r2SCAN gives the (10-11) surface of Sr3CaZrO6 (space group R-3c, No. 167) a surface energy of 1.09 J/m².